(101) surface of α-cristobalite SiO2 with 4.9 Q³ silanols per nm², reaction O-Zr(NMe2)3* + H2 → O-ZrH(NMe2)2* + HNMe2 (co-reactant's ligand exchange; following O-H* + Zr(NMe2)4 → O-Zr(NMe2)3* + HNMe2; the grafted Zr is bonded to one O and one OH of the surface), periodic cell with a 1.63 nm² cross section by r2SCAN+rVV10 (remark: not checked against measurements; the starting surface has a lower form) => adsorption energy E_ads of the reactant (negative = exothermic) -0.10 eV, net energy change from isolated reactants to isolated products 1.27 eV, energy of the separated products relative to the separated reactants for the best site identified 1.00 eV, E(adsorbed products before desorption) − E(separated reactants) 0.34 eV, gaseous product desorption energy 0.93 eV